Simulation summary

wurtzite gallium mononitride, defect pair of oxygen incorporated on the nitrogen sublattice and scandium incorporated on the gallium sublattice (ON–ScGa), in the q = +1 charge state by r²SCAN -> mean Bader charge per atom for 3 Ga atoms lying 2.5 Å from the defect center 1.64 e, mean Bader charge per atom for 3 N atoms lying 2.6 Å from the defect center -1.66 e, net atomic charge from Bader analysis for one N atom 3.0 Å from the center of the defect -1.62 e, mean Bader charge per atom for 4 N atoms lying 3.3 Å from the defect center -1.61 e, mean Bader charge per atom for 2 N atoms lying 3.7 Å from the defect center -1.61 e, mean Bader charge per atom for 2 N atoms lying 4.0 Å from the defect center -1.61 e
zinc-blende GaP (F-43m), Zn on Ga's site, charge -1, atom: Ga with 4 P at 2.34 to 2.37 Å, 3.8 Å from the defect by r²SCAN -> ground-state q_Bader(Ga) 0.80 e, Bader charge difference Δq of Ga (defective minus pristine crystal) 0.00 e
clean In₀.₅Ga₀.₅As(110) slab, surface Ga atom (bonded to 3 As, and to Cl of the adsorbate; 0.4 Å below the adsorbate-free surface's top heavy atom) beside reacted SiH2Cl2 (split into ClH2Si (on As) and Cl (on Ga)), at a coverage of 0.69/nm² by r2SCAN on r2SCAN+rVV10 geometries (remark: the alloy is an ordered stand-in; other products may be lower) -> Bader atomic charge q(Ga) in the electronic ground state 0.94 e, final-state Bader charge of Ga, including the core-hole charge 0.93 e
bare β-Ga2O3(010), surface Ga atom (bonded to 4 O; 0.7 Å below the adsorbate-free surface's top heavy atom) beside reacted H2 (split into H (on Ga) and H (on O)), coverage 0.73 per nm² by r2SCAN on r2SCAN+rVV10 geometries (remark: the surface is metastable, as it has a lower form; other products may be lower) -> Bader atomic charge q(Ga) in the electronic ground state 1.86 e, final-state Bader charge of Ga, including the core-hole charge 2.22 e